formula; space group; system; theory; remark; calculated band gap [eV]; experiment
rock salt AgCl; -; -; PBE; -; 0.92; band gap = 3.2 eV (298 K)
(101̄0)-oriented hexagonal Mn₃Ir surface; P6₃/mmc; 8.9 Å thick film; r²SCAN+rVV10; doubtful; 0.00; bulk Mn3Ir (L12 (AuCu3 type), Pm-3m): band gap = 0 eV (metallic, no gap)
(010)-oriented orthorhombic NiGe surface; -; 6.9 Å thick film; WC; -; 0.00; -
orthorhombic W₂Co₂BAs; Pmn2₁; -; PBEsol; -; 0.00; -